DFT results

Formula	Space group	Method	Result
GaTa4Ge	I422	optB88-vdW	density of states within about 0.4 eV of the Fermi energy 0.589 states/eV per atom
AuAg5Mg3Ca3	Cm	HSE06	density of states within about 0.4 eV of the Fermi energy 0.404 states/eV per atom; ΔH_mix relative to CaMgAu2 (R-3m) and CaMgAg2 (R-3m) -5.672 meV per atom